Computed values

| compound | space group | system | functional | remark | result |
|---|---|---|---|---|---|
| intermetallic Zr3Fe2Au | - | (101)-oriented slab, slab thickness of about 9 Å, indexed in the ordered cell, Fe atoms nearest the surface replaced with Ru | HSE06 | - | average DOS within approximately ±0.2 eV of the Fermi level 0.460 states/eV per atom; near-EF spin polarization 5.06 %; max. atomic spin moment ms 2.579 Bohr magnetons |
| HfGeO4 | I41/a, tetragonal | Cu_Hf, on 1 of 8 sublattice sites | PBEsol+DMFT | - | largest local d moment surviving at long times in the paramagnet 0.504 Bohr magnetons; largest instantaneous d-shell moment m_inst 0.920 Bohr magnetons |
| BaGeAs | - | (11-20)-oriented slab, ~9 Å thick, outermost As replaced by Al | r2SCAN | - | average DOS within approximately ±0.2 eV of the Fermi level 0.388 states/eV per atom |
| CsRbSrSe2O8 | R3m, rhombohedral | - | r²SCAN+rVV10 | - | calculated energy gap 4.8 eV |
| intermetallic LaHg2 (11-20) surface | P6/mmm, hexagonal | 10.0 Å thick layer | PBEsol | - | E_vac − EF 3.9 eV |
| TlSe-type InGaTe2 (1 0 0) surface | - | 12.4 Å thick layer | r²SCAN+rVV10 | - | E_vac − E_CBM 4.8 eV |
| intermetallic CrRh3 | P-6m2, hexagonal | - | r²SCAN+rVV10 | doubtful: it includes the strain energy of another functional's geometry | formation energy per atom 0.0 eV per atom |
| L12 Fe3Ni (1 1 1) surface | - | 6.0 Å thick layer | optB86b-vdW | - | E_vac − EF 5.1 eV |
| KLi2RbSe2 | P4mm, #99 | neutral K on the Rb site, 48-atom supercell | HSE06 | - | calculated max. energy gap near EF 3.398 eV; calculated energy gap between occupied and unoccupied states 3.398 eV |
| VSe5 | Cmcm | sheet, 2 layers | rVV10 | - | energy of cleavage 0.4 J m-2 |
| MgZn5SSe5 | Pm, monoclinic | - | HSE06 | - | calculated max. energy gap near EF 2.541 eV; calculated energy gap between occupied and unoccupied states 2.541 eV |
| TaVSi (tantalum vanadium silicide) | Pnma, orthorhombic | - | PBEsol | - | average DOS within approximately ±0.4 eV of the Fermi level 0.447 states/eV per atom; polycrystalline shear modulus in the Voigt-Reuss-Hill approximation 126.9 GPa; VRH Young's modulus 319.7 GPa; isotropic Poisson ratio (VRH) 0.259; longitudinal wave speed cL in a polycrystal 6.227 km/s; isotropic aggregate VS 3.549 km/s |
| intermetallic BaCd2 | Imma, orthorhombic | La_Ba, on 1 of 8 sublattice sites | vdW-DF3-opt1 | - | average DOS within approximately ±0.4 eV of the Fermi level 0.817 states/eV per atom |
| GaIn3Sb3As | Pm | - | M08-SO | doubtful: the k-mesh, or the interpolation on it, may be too coarse | calculated energy gap 0.8 eV |
| perovskite-type CdGeO3 | - | - | HSE06 | - | calculated max. energy gap near EF 2.992 eV; calculated energy gap between occupied and unoccupied states 2.992 eV |
| intermetallic NbIrCuAl (1 1 0) surface | F-43m, cubic | 4.3 Å thick layer | HSE06 | - | calculated energy gap 0.0 eV |
| In2SeS | Imm2 | sheet, 1 layer | mTASK | - | E_vac − E_CBM 3.5 eV |
| CsSnSb (cesium tin antimonide) | C2/m, monoclinic | - | HSE06 | - | calculated energy gap 0.0 eV |
| intermetallic CaNiPd3Ga6 | P-6m2, hexagonal | - | r2SCAN | - | average DOS within approximately ±0.4 eV of the Fermi level 0.338 states/eV per atom; elastic stiffness c11 142.3 GPa; elastic stiffness c12 96.28 GPa; elastic stiffness c13 99.68 GPa; elastic stiffness c33 149.7 GPa; elastic stiffness c44 45.20 GPa |
| Ti4Ir7Ge6 (titanium iridium germanide) | Im-3m, cubic | neutral Ge_Ti, 34-atom simulation cell, with respect to the elemental phases | r²SCAN+D3(BJ) | - | formation energy E_f 3.3 eV |
| Ca2SnO4 (calcium tin oxide) | Pbam, orthorhombic | (1 0 0) face, 14.3 Å thick layer | r²SCAN+rVV10 | - | γ_surf 2.0 J m-2 |
| Tl5BiTe4 (thallium bismuth telluride) | C2/m, monoclinic | - | HISS | - | me* 0.18 m_0 |
| Hf2TlC | P63/mmc | S substituting for C, 12.5% S | r2SCAN | - | unit-cell edge length a 3.364 Å; cell length c 14.68 Å; average bond length at the dopant site (6 nearest neighbors) 2.427 Å; relative change in volume per atom 1.739 % |
| TiSnS2Se2 | Cm, monoclinic | As_S (site 3 of 3), on 1 of 12 sublattice sites | LDA | - | average DOS within approximately ±0.4 eV of the Fermi level 0.297 states/eV per atom |